r2SCAN+rVV10 gives C16H13N3O (Pc, no. 7) a formation energy per atom of -0.08 eV/atom.
r2SCAN+rVV10 predicts that Fr2 I6 Na1 Tb1 (Fm-3m, no. 225) has a formation energy per atom of -1.67 eV/atom.
DFT-r2SCAN predicts that YPt4In4 (P63/mmc) has a formation energy per atom of -0.82 eV/atom.
DFT-r2SCAN predicts that Ba1 H6 Na1 Rh1 (F-43m, no. 216) has a formation energy per atom of -0.56 eV/atom.
r2SCAN+rVV10 predicts that Cl8 Ga2 In1 K1 (P-3m1, no. 164) has a formation energy per atom of -1.49 eV/atom.
DFT-r2SCAN predicts that Al1 Fe2 Zn1 (P4/mmm, no. 123) has a formation energy per atom of -0.14 eV/atom.
DFT-r2SCAN predicts that Al1 Sb5 Ti10 (I422, no. 97) has a formation energy per atom of -0.58 eV/atom.
r2SCAN+rVV10 predicts that CeAg3I8 (R-3m) has a formation energy per atom of -0.65 eV/atom.